crystal  method  lowest optical phonon at the zone centre (negative if imaginary) [cm⁻¹]  mean lattice thermal conductivity at 300 K [W/(m K)]  lattice thermal conductivity across the c axis at 300 K [W/(m K)]  lattice thermal conductivity along the c axis at 300 K [W/(m K)]  mean lattice thermal conductivity at 300 K with a single isotope of each element [W/(m K)]
scheelite scandium orthovanadate  GGA-PBEsol  173.8  4.790  5.335  3.699  4.791